Computed values

Within RPBE//rev-vdW-DF2, CH3CH(CH3)OH(ads) → CH3CH(CH2)OH(ads) + H(ads) on Ir(111) with 1.9 nm⁻² of preadsorbed hexafluoroacetylacetonate (1.61 nm² cell, hfac: hexafluoroacetylacetonate) (remark: the reactant is unbound in this method, so this means little) is found to have a transition-state energy relative to the adsorbed reactant of 0.78 eV.
Within HSE06+D3(BJ)//r²SCAN+rVV10, the clean GaAs(110) surface with an adsorbed Fe_6 cluster (not reacted with the substrate) (remark: the same calculation in r2SCAN+rVV10 missed its lab check; a larger cell may hold a lower, longer shape; rests on an intact structure that is metastable against reacting with the surface; the program warned about an electronic state; the flat form may be barely stable, or a saddle; its magnetic state differs between methods; the flat form isn't level) is found to have a flat-lying to heaped or upright conversion energy of -0.24 eV.
An O atom (bonded to 3 Ga; 3.67 Å from the defect) at interstitial H (charge -1; as H on metal; nearest metals Zn at 1.6 Å, Ga at 1.8 Å, Ga at 2.7 Å, Ga at 2.8 Å and Ga at 2.8 Å) in amorphous Ga-Zn oxide (Ga:Zn = 5:1) was studied in HSE06 on r²SCAN geometries (remark: such values missed their lab check; a learned potential made the glass; usually not the lowest form at this charge), where its ¹⁷O C_Q equals 5.72 MHz.
Within r²SCAN+rVV10, a gain peak (mostly the scissor of NH2 bonded to Ge) in the infrared difference spectrum (after less before, reacting groups only, field normal to the surface, 20 cm-1 line width) of the step NH3(g) → NH2* + H* (at the two atoms of one dimer (bare Ge and bare Ge)) on otherwise H-covered Si(001)-2×1 (2.4 nm² cell) (remark: not checked against measurements; the product may have lower forms) is found to have an IR intensity increase ΔI per cell, as one line of the same peak height of 2.4 km/mol.
the reactant complex of the gas-phase abstraction Ir(EtCp)(CO)2 + NH2 → Ir(cyclo[C(CHCH3)CHCHCHCH])(CO)2 + NH3 (doublet) was studied in PBE0-D3(BJ)//ωB97X-D3(BJ) (remark: not checked against measurements), where its relative enthalpy ΔH at 298 K (isolated reactants taken as zero) equals -17.5 kJ mol⁻¹.
Within r²SCAN+rVV10 on rescaled rev-vdW-DF2 geometries, Nb_Ni in the outermost plane of δ-Ni2Si(100) (Ni termination) (b < a < c setting) (remark: the same calculation in rev-vdW-DF2 missed its lab check on pure metals) is found to have a ΔE_seg (this site minus the equivalent site at 4.4 Å depth) of -0.03 eV.
Zn substituting for Cu at the (112)[1-10] symmetric tilt grain boundary in θ-CuAl2 (1.21 solute atoms per nm²) was studied in RPBE (remark: not checked against measurements; may include another fault beside the boundary; a lower structure may exist), where its E_seg at the most stable site vs. the same site type in bulk CuAl2 (negative if bound) equals -0.13 eV.
Within B3LYP-D4/C-PCM with no outer waters, Ni(C3H4N2)2(OH)(H2O)3⁺ (aq) (octahedral, triplet, ligand bound by 2 ring N, protonated at ring N ×2; ligand, in any protonation state: imidazole) is found to have a length of the O–H bond to the most positive H atom of 0.971 Å, a ZPE of 609.9 kJ mol⁻¹ and a coordination number of Ni of 6.
Within HSE06-D3(BJ)//r²SCAN+rVV10, the reaction O-InMe2* + MeNH2 → O-InMe(NHMe)* + CH4 (co-reactant's ligand exchange; following O-H* + InMe3 → O-InMe2* + CH4; the grafted In is bonded to one O and one OH of the surface) on α-cristobalite SiO2(101) with 4.9 single silanols per nm² (1.63 nm² cell) (remark: not checked against measurements; includes a rearrangement of the surface) is found to have a reactant adsorption energy (negative if bound) of -1.07 eV.
an extra Rh atom in amorphous HfAl2O5 (charge -1, Fermi level at mid-gap, mean over cells' lowest sites) was studied in r2SCAN (remark: not checked against measurements; a learned potential made the glass; the glass settled further in some cells), where its solution energy with bulk rhodium as the reference state equals 3.36 eV and its solution energy relative to an isolated Rh atom equals -2.04 eV.
Within r2SCAN, an H atom (of a hydroxyl; nearest O at 0.985 and 1.78 Å; its O has In at 2.22 Å (which has 6 O), In at 2.25 Å (6 O), In at 2.27 Å (6 O)) at interstitial H (charge +1; as a hydroxyl; nearest metals In at 2.4 Å, In at 2.7 Å, In at 2.8 Å, In at 2.9 Å and In at 3.7 Å) in amorphous In2O3 (remark: such values missed their lab check, which had only other elements; a learned potential made the glass) is found to have a ²H quadrupole coupling constant C_Q of 0.236 MHz and an electric field gradient asymmetry parameter of 0.01.
Within PBEsol on HSE06 geometries, vanadium replacing silicon in 4H-carborundum (space group P63mc, no. 186) (4H polytype, charge 0, spin 1/2, on the quasi-cubic site of Si, about Cs symmetry, nucleus: Si with 4 C at 1.87 to 1.90 Å, 3.13 Å from the atom with the most spin, mean of 4 alike) (remark: a mean over unlike nuclei or directions; not a gapped ground state in this method; the isotropic part lacks core polarization) is found to have an isotropic hyperfine constant a(²⁹Si) of -26.8 MHz and an anisotropic ²⁹Si hyperfine constant b (A∥ = a + 2b) of -1.39 MHz.